Compound	System	Functional	Remark	Isotropic ¹¹⁹Sn hyperfine coupling constant A_iso [MHz]	¹¹⁹Sn dipolar hyperfine coupling T (A∥ = a_iso + 2T) [MHz]
cassiterite (SnO2)	Hg dopant on a Sn site (HgSn), charge 0, spin 1, about D2h symmetry, nucleus: Sn with 6 O at 2.04 to 2.07 Å, 3.23 Å from the atom with the most spin, mean of 2 alike	PBEsol on HSE06 geometries	the isotropic part lacks core polarization	91.1	-2.24